Computed values

r2SCAN meta-GGA predicts that CuAl on InP(110) has an interface energy of 0.99 J/m².
r2SCAN meta-GGA predicts that crystalline TiZr on amorphous Al2O3 with 2 O/nm² between them (remark: a learned potential made the glass; this method failed its lab check) has an effective work function of 3.545 eV.
r²SCAN+rVV10 gives the orthorhombic V₃B₄(001)/MgCu2-type YPt₂(110) interface a work of separation of 3.87 J/m², a shortest distance across of 2.24 Å and a contact potential of -0.38 eV.
r²SCAN+rVV10 predicts that the hexagonal MoS₂(0001)/orthorhombic Ca₂SnO₄(010) interface has a work of separation of 0.57 J/m², a shortest distance across of 3.11 Å and an interface dipole of 0.80 eV.
r²SCAN+rVV10 with HSE06 band edges predicts that a film of B1 MgO(100) on orthorhombic Ca₂Ge(100) has a valence offset (film less substrate) of -4.41 eV and a conduction offset (film less substrate) of 1.59 eV.
r2SCAN meta-GGA gives the Li–Si(110) interface an interface energy of -0.50 J/m².
r²SCAN+rVV10 gives the CuPd(110)/B-terminated Mo₂B(001) (CuAl2 structure) interface a work of separation of 3.85 J/m², a work of adhesion (at most twice the metal's surface energy) of 3.85 J/m², a contact angle of 14 degrees and a spacing of 1.58 Å.
r²SCAN with HSE06 band edges predicts that the Hf–H-terminated diamond(111) interface (remark: this method failed its lab check) has an electron barrier of 4.51 eV and a hole barrier of 0.79 eV.
HSE06 hybrid DFT predicts that interstitially incorporated F at the SiO₂/Si(110) boundary, abrupt interface structure (impurity sheet density 1.59×10¹⁴ cm⁻²) (remark: another sort of site lies lower; an idealized interface; this method failed its lab check) has a segregation energy (from the interior of Si) of -1.22 eV and a potential step from the dopant (rise of SiO2's bands against Si's) of 0.27 eV.
r²SCAN+rVV10 with HSE06 band edges predicts that a film of cubic SiGe(110) on cubic ZnAl₂O₄(110) has a valence offset (film less substrate) of 3.97 eV and a conduction offset (film less substrate) of -1.06 eV.
r²SCAN+rVV10 gives the inverse perovskite Ti₃InN(100)/cubic SrO(100) interface a shortest distance across of 2.03 Å and an interface dipole of 3.27 eV.
HSE06 with r²SCAN's spin-orbit shift gives the HfNI/PtSe₂ vdW heterojunction a calculated lower sheet's gap of 1.741 eV and a calculated upper sheet's gap of 1.367 eV.